Calculated properties

According to r2SCAN, O3 Ta1 Zn1 (P-1, triclinic) has a density of 7.14 g/cm³, an energy above competing phases of 122 meV/atom and a cohesive energy of 5.98 eV/atom.
According to r2SCAN, Rh2 Sc6 Sn1 (Immm, orthorhombic) has a density of 5.14 g/cm³, an energy above competing phases of 35 meV/atom, a cohesive energy of 4.95 eV/atom and a states at Fermi level of 0.73 per eV per atom.
According to r2SCAN, C1 Ir8 La8 O24 (Pm, monoclinic) (spin-unpolarized) has a density of 9.83 g/cm³ and a cohesive energy of 6.12 eV/atom.
At the r2SCAN level, Ga5 Mn1 V1 (Cmmm, orthorhombic) shows a density of 7.19 g/cm³, an energy above competing phases of 27 meV/atom, a cohesive energy of 3.37 eV/atom and a states at Fermi level of 0.25 per eV per atom.
According to r2SCAN+rVV10, Ag1 As1 In2 Se2 (I-4m2, tetragonal) has a density of 5.67 g/cm³, an energy above competing phases of 13 meV/atom and a cohesive energy of 3.25 eV/atom.
According to r2SCAN+rVV10, Ag2 Hg1 S2 Sn1 Te2 (C2, monoclinic) has a density of 6.25 g/cm³, an energy above competing phases of 69 meV/atom and a cohesive energy of 2.91 eV/atom.
At the r2SCAN level, Ge1 La1 N1 Ru2 (Cmcm, orthorhombic) shows a density of 8.72 g/cm³, an energy above competing phases of 16 meV/atom, a cohesive energy of 5.75 eV/atom and a states at Fermi level of 0.46 per eV per atom.
According to r2SCAN, CaAg11V12F72 (C2/m) has a density of 3.76 g/cm³, an energy above competing phases of 13 meV/atom, a cohesive energy of 4.22 eV/atom and a states at Fermi level of 0.21 per eV per atom.
At the r2SCAN level, SrRhPb (C2/m) shows a density of 8.17 g/cm³, an energy above competing phases of -16 meV/atom, a cohesive energy of 3.88 eV/atom and a states at Fermi level of 0.45 per eV per atom.
According to r2SCAN+rVV10, Pd2 Sc1 Sn2 (Pmmn, orthorhombic) has a density of 8.21 g/cm³, an energy above competing phases of 21 meV/atom, a cohesive energy of 4.74 eV/atom and a states at Fermi level of 0.33 per eV per atom.
According to r2SCAN+rVV10, As3 In4 P1 (P-43m, cubic) has a density of 5.41 g/cm³, an energy above competing phases of 3 meV/atom and a cohesive energy of 3.27 eV/atom.
At the r2SCAN+rVV10 level, CuZn2GaS4 (I-42m) shows a density of 4.32 g/cm³, an energy above competing phases of 3 meV/atom and a cohesive energy of 3.69 eV/atom.
At the r2SCAN+rVV10 level, Au1 Cd11 Te16 Zn4 (I-42m, tetragonal) shows a density of 5.96 g/cm³, an energy above competing phases of 34 meV/atom, a cohesive energy of 2.50 eV/atom and a states at Fermi level of 0.23 per eV per atom.
According to r2SCAN, B2 Ir2 La1 (Fddd, orthorhombic) has a density of 11.81 g/cm³, an energy above competing phases of -63 meV/atom, a cohesive energy of 6.96 eV/atom and a states at Fermi level of 0.40 per eV per atom.
At the r2SCAN+rVV10 level, W3Mo (Fm-3m) shows a density of 17.09 g/cm³, an energy above competing phases of 3 meV/atom, a cohesive energy of 7.80 eV/atom and a states at Fermi level of 0.45 per eV per atom.
According to r2SCAN+U, Co2 O7 V2 (P21/c, monoclinic) has a density of 4.28 g/cm³ and an energy above competing phases of -8 meV/atom.
At the r2SCAN level, Ca2 O8 V3 (C2/m, monoclinic) shows a density of 3.85 g/cm³, an energy above competing phases of 31 meV/atom and a cohesive energy of 6.07 eV/atom.
According to r2SCAN+rVV10, Mg1 S4 Zn3 (P-43m, cubic) has a density of 3.60 g/cm³, an energy above competing phases of 26 meV/atom and a cohesive energy of 3.51 eV/atom.
At the r2SCAN+rVV10 level, TlSe-type InGaSe2 (I4/mcm) shows a density of 5.62 g/cm³, an energy above competing phases of 86 meV/atom, a cohesive energy of 3.35 eV/atom and a states at Fermi level of 0.03 per eV per atom.
Experiment gives SiO2 (amorphous, fused quartz fiber) a density of 2.2 g/cm³. Experiment gives SiO2 (phase not stated) a cohesive energy of 6.24 eV per atom (atomization enthalpy at 298 K, from measured heats, thermochemical cycle). At the r2SCAN level, SiO2 (I-42d) shows a density of 2.23 g/cm³, an energy above competing phases of 6 meV/atom and a cohesive energy of 6.47 eV/atom.
At the r2SCAN level, Al20 Gd11 O48 Sb1 (F222, orthorhombic) shows a density of 5.91 g/cm³, an energy above competing phases of 17 meV/atom and a cohesive energy of 6.61 eV/atom.
According to r2SCAN, Al3 Mn4 (I4/mmm, tetragonal) (spin-unpolarized) has a density of 6.07 g/cm³, a cohesive energy of 3.35 eV/atom and a states at Fermi level of 0.917 per eV per atom.
At the r2SCAN level, C1 F1 Hf5 N3 (R3m, rhombohedral) (spin-unpolarized) shows a density of 11.60 g/cm³, a cohesive energy of 7.15 eV/atom and a states at Fermi level of 0.449 per eV per atom.
According to r2SCAN, Nb1 Si1 (Pnma, orthorhombic) has a density of 6.54 g/cm³, a cohesive energy of 6.14 eV/atom and a states at Fermi level of 0.538 per eV per atom.